First-principles data

A two-dimensional crystal of TaNI in P3m1, #156 (2 ML) was studied in vdW-DF-cx, where its calculated band gap equals 0.00 eV.

Within PBE+D3(BJ), a sheet of GdYBr6 in C2 (1 layer) is found to have a magnetization M of 0.88 μB per atom.

Al2InSbAs2(100) in Imm2, #44 (slab thickness = 4.2 Å) was studied in r²SCAN, where its calculated band gap equals 1.80 eV.

The (010) surface of Ta2O5 in Cmmm (6.6 Å film) was studied in optB88-vdW (remark: doubtful: it includes the strain energy of another functional's geometry), where its surface energy σ equals 0.93 J/m².

GaInN2(010) in Pmc2_1, #26 (slab thickness = 5.8 Å) was studied in GGA-PBE (remark: doubtful: it includes the strain energy of another functional's geometry), where its surface energy σ equals 1.38 J/m².

Within HSE, a two-dimensional crystal of CdI2-type MgBr2 in P-3m1, #164 (1-layer slab) is found to have a VBM depth below vacuum of 8.18 eV.

A two-dimensional crystal of epsilon-GaSe (4 ML) was studied in PBE+D3(BJ), where its E_vac − E_CBM equals 4.08 eV. In experiments on GaSe (phase not stated), the electron affinity is 3.35 eV.

Within GGA-PBE, HfZr2TiO8 in Pm (remark: doubtful: it includes the strain energy of another functional's geometry) is found to have a heat of formation of -3.25 eV atom⁻¹.

Within GGA-PBEsol, a neutral N vacancy (site 1 of 5) in Al6N5P in P3m1 (36-atom cell, from the pure elements) is found to have a defect formation energy of 5.33 eV.

SnTiSe(11-20) in P3m1, #156 (slab thickness = 6.7 Å) was studied in GGA-PBEsol, where its surface energy σ equals 0.82 J/m².

Within optB88-vdW, a sheet of HfZrS4 is found to have a VBM depth below vacuum of 6.51 eV.

Within r²SCAN, HfZrBa2O6 in P4/mmm, #123 (remark: doubtful) is found to have a directional harmonic mean hole mass ⟨1/m_h*⟩⁻¹ of 1.262 m₀.

Within RPBE, the (100) surface of HgMg4Te5 in I-4 (10.2 Å film) is found to have an E_vac − E_CBM of 3.89 eV.

A (001) slab of K (thickness ~8 Å, Li replacing the outermost K atoms) was studied in rSCAN (remark: doubtful), where its density of states within about 0.2 eV of the Fermi energy equals 0.901 states/eV per atom.

Within r²SCAN, SnNiAg2(100) in P4/nmm, #129 (slab thickness = 4.2 Å) is found to have a surface energy σ of 0.99 J/m².

Within GGA-PBEsol, WNbSi4 in P-1, #2 is found to have a bulk modulus B of 206 GPa.

A two-dimensional crystal of WNbTe3S was studied in GGA-PBEsol (remark: doubtful), where its density of states within about 0.4 eV of the Fermi energy equals 0.545 states/eV per atom.

SnSi2Ge3 in P3m1, #156 was studied in MACE-MPA-0 (machine-learned potential), where its heat of formation equals 0.08 eV atom⁻¹.

Within GGA-PBEsol, BiAl3O6 in R3, #146 is found to have an average high-frequency dielectric constant of 4.814, a long-wavelength refractive index n_∞ averaged over polarisation directions of 2.194 and a Δn (n_e − n_o) of 0.005.

Within optB86b-vdW, Hf2SnZrSi4O16 in Immm, #71 (remark: doubtful: it includes the strain energy of another functional's geometry) is found to have an excess enthalpy over a mechanical mixture of Cmmm SnHfSi2O8 and Cmmm ZrHfSi2O8 of -0.364 meV atom⁻¹.

Within GGA-PBEsol, ZnCoAsBr(11-20) in R3m, #160 (slab thickness = 7.0 Å) is found to have a mean distance to the closest neighbouring atom of 2.341 angstrom, a geometric slab thickness excluding atomic radii of 5.319 angstrom and a shortest interatomic distance of 2.223 angstrom.

Within GGA-PBE, a neutral interstitial hydrogen atom (H(i)) in Sc2PBr3 in P4/mmm, #123 (relative to the pure elements, supercell of 24 atoms) is found to have a defect formation energy of -0.94 eV.

GaCrO3 in R32, #155 was studied in GGA-PBEsol, where its lattice parameter a equals 4.997 angstrom and its lattice parameter c equals 13.34 angstrom.

A nitrogen atom occupying an oxygen lattice site (N(O)) in zincite (ZnO) (5.56% N substitution) was studied in GGA-PBEsol, where its net spin magnetic moment per cell equals 0.932 Bohr magnetons and its maximum site-projected spin moment equals 0.264 Bohr magnetons.